According to DFT-PBEsol, orthorhombic Nb3CoIr2Al6 (space group Cmmm) has a bulk elastic modulus of 182 GPa.
At the DFT-r2SCAN level, tetragonal Ti4PdAg3 (space group P4/mmm) (on the lattice of Sc4PdAg3) shows a magnetic moment of 0.71 μ_B/atom.
According to WC, full-Heusler TiFe2Sn has a N(E) within ~0.2 eV of EF of 0.266 states/eV per atom and an average electron speed at the Fermi level of 1.502 10⁵ m/s.
At the DFT-PBEsol level, orthorhombic Ti3InC (space group Cmmm) shows an electrical resistivity at 300 K of 47.2 μΩ cm.
At the PET-OMAD-S (machine-learned potential) level, orthorhombic ordered GaP0.25As0.5Sb0.25 (space group Pmm2) shows a G_Hill of 35.66 GPa, an E_VRH of 89.80 GPa, a polycrystalline Poisson's ratio ν (Hill average) of 0.259, a theoretical Vickers hardness (Hv, empirical model) of 5.385 GPa, a longitudinal sound velocity vl (polycrystalline) of 4.600 km/s and a transverse acoustic velocity vT in polycrystalline form of 2.623 km/s.
According to DFT-PBEsol, orthorhombic ordered Ta0.25Nb0.75VAl (space group Pmm2) (+1% biaxial strain in the (001) plane) has a lowest optical phonon frequency at Γ (imaginary shown as negative) of 81.36 cm-1.
At the DFT-PBEsol level, orthorhombic Ca3SSe2 (space group Immm) shows a volume per atom of 24.3 A^3/atom.
At the HISS level, tetragonal Mo5CuAl2 (space group P-4m2) shows a N(E) within ~0.2 eV of EF of 0.447 states/eV per atom.